* (001) tetragonal BiMg3Pd2Rh2 surface (No. 129): r2SCAN meta-GGA r2SCAN-calculated energy of nondissociative adsorption of H2S -0.14 eV
* (111) fluorite-type nickel disilicide surface: r2SCAN meta-GGA r2SCAN-calculated energy of nondissociative adsorption of H2S -0.10 eV
* (11-20) hexagonal Co2NiSb3 surface (No. 193): r2SCAN meta-GGA r2SCAN-calculated energy of nondissociative adsorption of H2S -0.59 eV
* (100) monoclinic ordered PdSb0.5AsP0.5 surface (No. 13): r2SCAN meta-GGA r2SCAN-calculated energy of nondissociative adsorption of H2S -0.27 eV
* (001) monoclinic Hg2MnPd5 surface (No. 12): r2SCAN meta-GGA r2SCAN-calculated energy of nondissociative adsorption of H2S -0.39 eV
* Pd2AuAs6 (Pca21), (010) surface: r2SCAN meta-GGA r2SCAN-calculated energy of nondissociative adsorption of H2S -0.14 eV